DFT results

r²SCAN predicts that triclinic LaGaSiO<sub>5</sub> [#2] (non-spin-polarized) has a formation energy of -2.98 eV per atom.
r2SCAN+U predicts that monoclinic Ca<sub>3</sub>Fe<sub>2</sub>Si<sub>4</sub>O<sub>14</sub> [#15] has a formation energy of -2.94 eV per atom.